## hexagonal La10Sn3P3 (space group P-62m)
DFT-r2SCAN results
ρλ along the worst axis: 58.5 ×10⁻¹⁶ Ω m²